First-principles data

Within ωB97X-D3(BJ), the product-side complex on the gas-phase ligand-exchange pathway from MoO2Br2 + GeH4 to MoH(O)2Br + GeH3Br (singlet spin state) is found to have a length of the Mo–Br bond that is cleaved in the reaction of 2.99 Å, a Mo-Br MBO (bond broken on reaction) of 0.30, a length of the Ge–H bond that is cleaved in the reaction of 3.56 Å, a Ge-H MBO (bond broken on reaction) of 0.00, a d(Mo–H) for the bond formed by the reaction of 1.70 Å and a Mo-H MBO (bond formed on reaction) of 0.93.